crystal & symmetry & theory & ΔH$_{f}$ [eV per atom] \\
\hline
tetragonal BaAg$_{4}$Al$_{4}$ & P4$_{2}$/nmc & r2SCAN & -0.2 \\
orthorhombic V$_{6}$FeRh & Cmmm & r2SCAN & -0.2 \\